{"formula": "Li₄Ag₂BiSb", "sg": "No. 115", "xc": "r2SCAN+rVV10", "mass per unit volume [g/cc]": 6.43, "atomization energy per atom [eV/atom]": 2.70, "density of states at the Fermi level [per eV per atom]": 0.00}
{"formula": "Na₄NbO₄", "sg": "No. 139", "xc": "DFT (r2SCAN)", "maximum local magnetic moment [μ_B]": 0.40, "magnetic polarization J [T]": 0.00}
{"formula": "Hf₄AsN₄Br₂", "sg": "No. 194", "xc": "r2SCAN+D4", "volume per atom [Å3/atom]": 16.9}
{"formula": "PtHf2Se2", "sg": "I4/mmm", "xc": "r2SCAN+rVV10", "enthalpy of formation [eV/atom]": -1.14}
{"formula": "PbBi₆O₁₂", "sg": "No. 2", "xc": "DFT (r2SCAN)", "mass per unit volume [g/cc]": 9.04, "energy above the convex hull of competing phases [meV atom⁻¹]": 72, "atomization energy per atom [eV/atom]": 3.78}
{"formula": "BaPtH₃", "sg": "No. 15", "xc": "r2SCAN+rVV10", "net magnetic moment μ [μ_B/atom]": 0.00}
{"formula": "FeMo3S4", "sg": "P-1", "case": "(001) surface", "xc": "DFT (r2SCAN)", "surface energy σ [J/m2]": 0.45}
{"formula": "Ba₉La₂Ti₁₂O₃₆", "sg": "No. 156", "xc": "DFT (r2SCAN)", "enthalpy of formation [eV/atom]": -3.43}
{"formula": "Ir2Be3", "sg": "I4/mmm", "case": "start: r²SCAN", "xc": "G₀W₀@r2SCAN", "G0W0 electron lifetime at 2 eV [fs]": 9.8, "electron λ_inel (2 eV, G₀W₀) [nm]": 6.3, "G0W0 hole lifetime at 2 eV [fs]": 3.9, "inelastic scattering length of holes at 2 eV in the G0W0 approximation [nm]": 1.6, "electron λ_inel (5 eV, G₀W₀) [nm]": 2.6}
{"formula": "Zn₂W₃O₈", "sg": "No. 186", "xc": "DFT (r2SCAN)", "volume per atom [Å3/atom]": 11.1}
{"formula": "Ca₄NdO₅", "sg": "No. 12", "xc": "DFT (r2SCAN)", "rigidity modulus [GPa]": 79, "elastic modulus [GPa]": 195}
{"formula": "LiGa₂Al₄SnAs₇", "sg": "No. 156", "xc": "DFT (r2SCAN)", "net magnetic moment μ [μ_B/atom]": 0.00}
{"formula": "Pa₃Tc₂RuSn₃", "sg": "No. 189", "xc": "DFT (r2SCAN)", "net magnetic moment μ [μ_B/atom]": 0.00}
{"formula": "Na₃As", "sg": "No. 194", "xc": "DFT (r2SCAN)", "B_0 [GPa]": 25, "experimental value": "bulk modulus 24.5 GPa (α)"}
{"formula": "Se₂S", "sg": "No. 14", "case": "temperature: 300", "xc": "r2SCAN+rVV10", "κ_L along the highest-κ direction at 300 K (r2SCAN, BTE) [W m-1 K-1]": 1.64, "directionally averaged lattice thermal conductivity κ_l at 300 K for a monoisotopic composition (Peierls–Boltzmann equation, r2SCAN) [W m-1 K-1]": 0.76, "4-phonon to total scattering rate ratio for heat-carrying modes (phonon BTE, r2SCAN, 300 K) [%]": 31.4, "thermal-conductivity-weighted median phonon mean free path at 300 K from r2SCAN BTE calculations [nm]": 3.0}
{"formula": "La3Sc2Al3O12", "sg": "Ia-3d", "case": "temperature: 300", "xc": "Boltzmann equation in PET-MAD, on a structure that the potential relaxed and DFT didn't", "fractional contribution of the wave-like channel to κ_ph at T = 300 K from the BTE using a machine-learning potential (MLP) [%]": 10.98, "four-phonon scattering fraction for heat-carrying phonons at 300 K (BTE, MLIP) [%]": 2.5, "mean free path above which phonons carry half of the heat at 300 K (Boltzmann transport, machine-learned potential) [nm]": 260.2, "κ_ph(300 K) along a from Boltzmann transport with a machine-learned force field [W m-1 K-1]": 7.70, "κ_L along b at 300 K (BTE, MLIP) [W m-1 K-1]": 7.70, "MLIP-based BTE lattice thermal conductivity along c at 300 K [W m-1 K-1]": 7.70}